DFT results

formula & symmetry & case & functional & remark & result \\
\hline
Sm6US12 & R-3 & - & r²SCAN+rVV10 shifted to the HSE06 gap & - & refractive index perpendicular to the c axis at 589 nm 2.80; refractive index along the c axis at 589 nm 2.73 \\
CdInIO6 & P-31c & - & r2SCAN meta-GGA & - & average atomic basin volume of cadmium from Bader analysis 14.9 Å³; average atomic basin volume of indium from Bader analysis 11.8 Å³; average atomic basin volume of iodine from Bader analysis 8.5 Å³; average atomic basin volume of oxygen from Bader analysis 13.6 Å³ \\
La3In2Ge & P-3m1 & - & r2SCAN meta-GGA & - & atomic volume 29.2 Å³/atom \\
Tl3CdMn2Cl9 & P-3m1 & - & r²SCAN+U+rVV10 & - & absolute local spin moment on Mn including SOC 4.43 Bohr magnetons \\
LaPdAu2 & Cmcm & - & r2SCAN meta-GGA & - & average Bader charge of La 1.69 e; average Bader charge of Pd -0.38 e; average Bader charge of Au -0.65 e \\
Sc3RuIr2 & P-3m1 & - & r2SCAN meta-GGA & - & elastic stiffness C11 281 GPa; elastic stiffness C12 115 GPa; elastic stiffness C13 120 GPa; elastic stiffness C33 277 GPa; elastic stiffness C44 87.5 GPa; elastic stiffness C14 6.4 GPa \\
GdNiBC & P4/nmm & - & r2SCAN meta-GGA & - & net magnetic moment μ 1.76 μB/atom \\
half-Heusler TaCoSn & - & - & HSE06 hybrid DFT & - & calculated Eg 1.53 eV \\
RuIr8 & I4/mmm & - & r2SCAN meta-GGA & metallic, and in good metals electrons carry most of the heat & Pugh's ratio B/G 1.54; vl 5.72 km s⁻¹; transverse wave speed cT 3.38 km s⁻¹; average elastic wave velocity vm 3.74 km s⁻¹; Debye temperature TD 461 K; minimum lattice thermal conductivity κ_min 1.2 W m⁻¹ K⁻¹ \\
Ca8Mg2In & Imm2 & - & r2SCAN meta-GGA & - & ρλ along the worst axis 33.8 ×10⁻¹⁶ Ω m² \\
Mg4Ni3Pd & R-3m & - & r2SCAN meta-GGA & - & average atomic basin volume of magnesium from Bader analysis 5.4 Å³; average atomic basin volume of nickel from Bader analysis 21.9 Å³; average atomic basin volume of palladium from Bader analysis 26.6 Å³ \\
IrCuAu & P4/nmm & 193Ir Mössbauer spectrum & r2SCAN meta-GGA & - & Ir Mössbauer isomer shift with respect to iridium metal 0.07 mm/s \\